Calculated properties

At the G0W0@ωB97X-D3(BJ)//ωB97X-D3(BJ) level, gaseous GeHI (name: iodogermylene) shows a binding energy of the occupied level numbered 1 from the HOMO, degenerate sets counted once of 9.1 eV, a binding energy of the occupied level numbered 2 from the HOMO, degenerate sets counted once of 10.2 eV, a binding energy of the occupied level numbered 3 from the HOMO, degenerate sets counted once of 11.7 eV and a binding energy of the occupied level numbered 4 from the HOMO, degenerate sets counted once of 16.8 eV.
According to G0W0@ωB97X-D3(BJ)//ωB97X-D3(BJ), gaseous Te(SMe)2 (name: bis(methanethiolato)tellurium) has a binding energy of the occupied level numbered 1 from the HOMO, degenerate sets counted once of 8.2 eV.
At the G0W0@ωB97X-D3(BJ)//ωB97X-D3(BJ) level, gaseous BO(OH) (name: hydroxooxoboron) shows a binding energy of the occupied level numbered 1 from the HOMO, degenerate sets counted once of 12.5 eV, a binding energy of the occupied level numbered 2 from the HOMO, degenerate sets counted once of 12.8 eV, a binding energy of the occupied level numbered 3 from the HOMO, degenerate sets counted once of 14.9 eV, a binding energy of the occupied level numbered 4 from the HOMO, degenerate sets counted once of 15.6 eV and a binding energy of the occupied level numbered 5 from the HOMO, degenerate sets counted once of 16.5 eV.
According to G0W0@ωB97X-D3(BJ)//ωB97X-D3(BJ), gaseous CoCl(CO)2 (name: dicarbonylchlorocobalt) (remark: not checked against measurements) has a binding energy of the occupied level numbered 1 from the HOMO, degenerate sets counted once of 9.0 eV, a binding energy of the occupied level numbered 2 from the HOMO, degenerate sets counted once of 9.1 eV, a binding energy of the occupied level numbered 3 from the HOMO, degenerate sets counted once of 9.4 eV, a binding energy of the occupied level numbered 4 from the HOMO, degenerate sets counted once of 9.5 eV, a binding energy of the occupied level numbered 5 from the HOMO, degenerate sets counted once of 10.0 eV and a binding energy of the occupied level numbered 6 from the HOMO, degenerate sets counted once of 10.1 eV.
At the G0W0@ωB97X-D3(BJ)//ωB97X-D3(BJ) level, gaseous SnH2Me2 (name: dihydridodimethyltin) shows a binding energy of the occupied level numbered 1 from the HOMO, degenerate sets counted once of 10.4 eV.
According to G0W0@ωB97X-D3(BJ)//ωB97X-D3(BJ), gaseous BMe2I (name: iododimethylborane) has a binding energy of the occupied level numbered 1 from the HOMO, degenerate sets counted once of 9.5 eV, a binding energy of the occupied level numbered 2 from the HOMO, degenerate sets counted once of 9.9 eV, a binding energy of the occupied level numbered 3 from the HOMO, degenerate sets counted once of 11.1 eV, a binding energy of the occupied level numbered 4 from the HOMO, degenerate sets counted once of 12.3 eV, a binding energy of the occupied level numbered 5 from the HOMO, degenerate sets counted once of 14.1 eV and a binding energy of the occupied level numbered 6 from the HOMO, degenerate sets counted once of 14.4 eV.
According to G0W0@ωB97X-D3(BJ)//ωB97X-D3(BJ), gaseous SO2Cl2 (name: sulfuryl chloride) has a binding energy of the occupied level numbered 1 from the HOMO, degenerate sets counted once of 12.5 eV, a binding energy of the occupied level numbered 2 from the HOMO, degenerate sets counted once of 12.6 eV, a binding energy of the occupied level numbered 3 from the HOMO, degenerate sets counted once of 12.7 eV, a binding energy of the occupied level numbered 4 from the HOMO, degenerate sets counted once of 13.4 eV, a binding energy of the occupied level numbered 5 from the HOMO, degenerate sets counted once of 14.0 eV and a binding energy of the occupied level numbered 6 from the HOMO, degenerate sets counted once of 14.4 eV.
According to G0W0@ωB97X-D3(BJ)//ωB97X-D3(BJ), gaseous PMe2(NiPr2) (name: (diisopropylamino)dimethylphosphine) has a binding energy of the occupied level numbered 1 from the HOMO, degenerate sets counted once of 8.1 eV, a binding energy of the occupied level numbered 2 from the HOMO, degenerate sets counted once of 8.4 eV, a binding energy of the occupied level numbered 3 from the HOMO, degenerate sets counted once of 11.4 eV, a binding energy of the occupied level numbered 4 from the HOMO, degenerate sets counted once of 11.6 eV, a binding energy of the occupied level numbered 5 from the HOMO, degenerate sets counted once of 12.0 eV and a binding energy of the occupied level numbered 6 from the HOMO, degenerate sets counted once of 12.8 eV.